Simulation summary

H solute at the Σ3 (112)[1$\bar{1}$0] STGB in fcc Cu, interstitial site of lowest energy, 1 impurity atom per 0.63 nm² by r2SCAN meta-GGA (remark: this method missed its lab check) → segregation energy relative to an interstitial site in bulk Cu (negative = favorable segregation) -0.07 eV